PBEsol ΔSCF on r²SCAN+rVV10 geometries predicts that an F atom (bonded to Al of the surface) of reacted BF3 (split into BF2 (on Al and N) and F (on Al)) on bare (10-10) face of AlN (at a coverage of 1.08/nm²) (remark: its lab check passed, but had no case like this; other products may be lower) has a F 1s binding energy (referenced to the vacuum level of the adsorbate-free surface, calibrated to one measured line) of 689.26 eV. PBEsol ΔSCF on r²SCAN+rVV10 geometries gives an F atom (bonded to Ti, and to Hf of the surface) of intact adsorbed TiF4 on amorphous HfO2 with 6.7 OH per nm² (coverage 0.84 per nm²) (remark: its lab check passed, but had no case like this; one small patch, and a learned potential made the glass; partly dissociated, with a bond stretched by over 18%; a bond of the surface opens) a F 1s binding energy (referenced to the vacuum level of the adsorbate-free surface, calibrated to one measured line) of 689.70 eV. RPBE ΔSCF on r²SCAN+rVV10 geometries gives an F atom (bonded to Ta, and to Si of the surface; one of 2 alike) of intact adsorbed TaF5 on bare CoSi2(111) slab whose topmost trilayer is Si–Co–Si (at a coverage of 0.91/nm²) (remark: its lab check passed, but had no case like this; partly dissociated, with a bond stretched by over 18%) a F 1s binding energy (referenced to the Fermi level, calibrated to one measured line) of 685.39 eV. HSE06 ΔSCF on r²SCAN+rVV10 geometries predicts that an F atom (bonded to 3 In of the surface) of reacted MoF6 (split into F5MoO (with O from the slab, on In) and F (on In)) on In2O3(111) (bixbyite, hydroxylated, bridging OH: 3.4 nm⁻²) (at a coverage of 0.56/nm²) (remark: its lab check passed, but had no case like this; other products may be lower) has a F 1s binding energy (referenced to the vacuum level of the adsorbate-free surface, calibrated to one measured line) of 689.10 eV. r²SCAN ΔSCF gives an added F atom (bonded to 1 Ti at 2.05 Å and 1 Zr at 2.21 Å with an angle of 154°; 2.1 Å into the monoclinic ZrO2(010) from the electrode's outer plane) at interstitial F (2.1 Å into the monoclinic ZrO2(010) from the electrode's outer plane) in a stack of m-phase ZrO2(010) film between TiN(001) contacts with 5.5 added oxygen atoms per square nanometer (remark: atoms' shifts narrowly missed their lab check; one small model of the interface; includes a wider rearrangement of the stack; the oxide's binding energies are probably too high) a F 1s BE (vs. E_F, calibrated to one measured line) of 684.26 eV. HSE06 ΔSCF on r²SCAN+rVV10 geometries predicts that an F atom (bonded to Si, and to Zr of the surface; one of 2 alike) of intact adsorbed SiF4 on hydroxylated m-ZrO2(-111) at a bridging OH coverage of 4.5 nm⁻² (at a coverage of 0.75/nm²) (remark: its lab check passed, but had no case like this; a bond of the surface opens) has a F 1s binding energy (referenced to the vacuum level of the adsorbate-free surface, calibrated to one measured line) of 690.09 eV. HSE06 ΔSCF on r²SCAN+rVV10 geometries predicts that an F atom (bonded to 2 Ga of the surface; one of 3 alike) of reacted NF3 (split into NO (with O from the slab, with no bond to the surface) and 3 × F (on Ga)) on bare (010)-oriented β-Ga2O3 surface (at a coverage of 0.73/nm²) (remark: its lab check passed, but had no case like this; the surface is metastable, as it has a lower form; other products may be lower) has a F 1s binding energy (referenced to the vacuum level of the adsorbate-free surface, calibrated to one measured line) of 691.13 eV. r²SCAN ΔSCF on r²SCAN+rVV10 geometries gives an F atom (in F3S; bonded to S; F-S 1.67 Å) of reacted SF6 (split into F3S (on N), F (on N) and 2 × F (on Ga)) on bare (10-10) face of GaN (at a coverage of 1.01/nm²) (remark: its lab check passed, but had no case like this; other products may be lower) a F 1s binding energy (referenced to the vacuum level of the adsorbate-free surface, calibrated to one measured line) of 689.77 eV. RPBE ΔSCF on r²SCAN+rVV10 geometries gives an F atom (bonded to C; F-C 1.42 Å; one of 3 alike) of intact adsorbed hexafluorobutadiene on distorted cubic TaN(100) without adsorbates (at a coverage of 0.65/nm²) (remark: its lab check passed, but had no case like this; the thin slab distorts; the surface is metastable, as it has a lower form; the slab is probably too thin, so it may be 0.4 eV off; at best metastable, as a reacted form is lower) a F 1s binding energy (referenced to the Fermi level, calibrated to one measured line) of 686.28 eV. HSE06 ΔSCF on r²SCAN+rVV10 geometries gives an F atom (in F4W; bonded to W; F-W 1.84 Å; one of 2 alike) of the adsorbed product of the step WF5* → WF4* + F* (earlier: WF6 dissociates at its bond to F) on pristine p(2×2)-reconstructed Ge(100) with buckled dimers (at a coverage of 0.78/nm²) (remark: its lab check passed, but had no case like this; the product may have lower forms; less sure, as electrons probably drifted into a level that the hole pulls down) a F 1s binding energy (referenced to the vacuum level of the adsorbate-free surface, calibrated to one measured line) of 689.38 eV. r²SCAN ΔSCF on HSE06 geometries predicts that an added F atom (bonded to 1 Ge at 1.73 Å; 0.7 Å into the amorphous GeO2 from the interface) at a Ge dangling bond (backed by two Ge and one O) with added F (charge 0; 0.1 Å into the Ge from the interface) in a stack of GeO2/Ge(001) (remark: atoms' shifts narrowly missed their lab check; one small model of the interface) has a F 1s peak position in binding energy (zero at the Ge VBM, one-point experimental calibration) of 684.17 eV. r²SCAN ΔSCF on HSE06 geometries gives an added F atom (bonded to 2 Al at 1.78 to 1.87 Å with an angle of 132°; 1.8 Å into the amorphous Al2O3 from the interface) at an O vacancy with added F (charge +1; 1.8 Å into the amorphous Al2O3 from the interface) in a stack of amorphous Al2O3 film on amorphous In3GaZn2O8 (remark: atoms' shifts narrowly missed their lab check; one small model of the interface; includes a wider rearrangement of the stack) a core-level F 1s binding energy (on a scale that puts the mean O 1s line of the amorphous Al2O3 at 531 eV, calibrated to one measured line of each element) of 687.04 eV. PBEsol ΔSCF on r²SCAN+rVV10 geometries gives an F atom (in F3S; bonded to S; F-S 1.59 Å) of reacted SF4 (split into CH3F3S (with CH3 from the slab, with no bond to the surface) and F (on Si)) on trimethylsilylated α-cristobalite SiO2(101) (2.4 OSiMe3/nm², 2.4 OH/nm²) (at a coverage of 0.61/nm²) (remark: its lab check passed, but had no case like this; one of several forms of this termination; other products may be lower) a F 1s binding energy (referenced to the vacuum level of the adsorbate-free surface, calibrated to one measured line) of 692.29 eV. PBEsol ΔSCF on r²SCAN+rVV10 geometries gives an F atom (in C4F3; bonded to C; F-C 1.36 Å; one of 2 alike) of reacted hexafluorobutadiene (split into 3 × F (on La) and C4F3 (on La and O)) on pristine hexagonal La2O3(0001) (at a coverage of 0.83/nm²) (remark: its lab check passed, but had no case like this; other products may be lower; a little less sure, as it converged slowly) a F 1s binding energy (referenced to the vacuum level of the adsorbate-free surface, calibrated to one measured line) of 691.41 eV. PBEsol ΔSCF on r²SCAN+rVV10 geometries gives an F atom (in a molecule with no bond to the surface; bonded to Cl) of intact adsorbed ClF3 on am-InGaZnO4 with a surface OH concentration of 6.9 per nm² (at a coverage of 0.86/nm²) (remark: its lab check passed, but had no case like this; one small patch, and a learned potential made the glass; the surface is metastable, as it has a lower form; at best metastable, as a reacted form is lower; less sure, as electrons probably drifted into a level that the hole pulls down) a F 1s binding energy (referenced to the vacuum level of the adsorbate-free surface, calibrated to one measured line) of 689.82 eV. HSE06 ΔSCF on HSE06+D3(BJ) geometries predicts that an added F atom (bonded to 1 Hf at 1.94 Å; 0.5 Å into the amorphous HfO2 from the interface) at an O vacancy with added F (charge +1; 0.5 Å into the amorphous HfO2 from the interface) in a stack of amorphous HfO2 film on a monolayer of WSe2 (remark: atoms' shifts narrowly missed their lab check; one small model of the interface; includes a wider rearrangement of the stack; atoms move off their sites) has a F 1s binding energy referenced to the valence band maximum of monolayer WSe2, single-line calibrated of 683.30 eV.